First-principles data

Within r²SCAN+U, Sr2LaWO6 in #2 is found to have an elastic stiffness C11 of 189 GPa, an elastic stiffness C12 of 112 GPa, an elastic stiffness C13 of 87.9 GPa, an elastic stiffness C22 of 205 GPa, an elastic stiffness C23 of 86.4 GPa and an elastic stiffness C33 of 200 GPa.
Hf2Zn2C in #166 was studied in DFT-r2SCAN, where its orbital-resolved DOS at E_F for Hf 5d (eV⁻¹ per Hf atom) equals 0.42, its orbital-resolved DOS at E_F for Zn 3d (eV⁻¹ per Zn atom) equals 0.004 and its orbital-resolved DOS at E_F for C 2p (eV⁻¹ per C atom) equals 0.091.